First-principles data

[r2SCAN + spin-orbit coupling] orthorhombic PdSn, r2SCAN-relaxed structure, b < a < c: ballistic-limit conductance per cross-sectional area, current crossing the (001) plane = 0.366 ×10¹⁵ S/m², ballistic-limit conductance per cross-sectional area, current crossing the (100) plane = 0.449 ×10¹⁵ S/m², ballistic-limit conductance per cross-sectional area, current crossing the (010) plane = 0.442 ×10¹⁵ S/m², ballistic-limit conductance per cross-sectional area, current crossing the (110) plane = 0.468 ×10¹⁵ S/m², ballistic-limit conductance per cross-sectional area, current crossing the (101) plane = 0.452 ×10¹⁵ S/m², ballistic-limit conductance per cross-sectional area, current crossing the (011) plane = 0.435 ×10¹⁵ S/m²
[RPBE//rev-vdW-DF2] elementary step *Al(CH3CH(CH2)CH3)2F → *Al(CH3CH(CH2)CH3)F + *CH3CH(CH2)CH3 over the Al–Co-terminated CoAl (110) facet (remark: this method puts whole depositions too far uphill): reaction energy relative to isolated adsorbed species, without coadsorbate interactions = -0.63 eV
[r2SCAN] interstitial H near the interface of GeO2 on Ge(001), 6.3 Å into the Ge from interface 1, bonded to 2 Ge at charge +1, bonded to 1 Ge at charge -1, Fermi level at the VBM of Ge, against H2 molecules (remark: one site in one model; not checked against measurements): ΔEf, charge state +1 = 1.38 eV, ΔEf, charge state 0 = 1.67 eV
[r2SCAN] 4H-SiC, Co_i defect, total spin moment of 2 μB in the +1 charge state and 1 μB in the 0 charge state, with a metastable structure in the +1 charge state (remark: one charge is never the lowest (negative U); such values missed their lab check): 0 K emission peak width (FWHM) for capture of a CBM electron by the +1 charge state = 0.33 eV, emission bandwidth at 0 K for hole capture by a center of charge 0 = 0.30 eV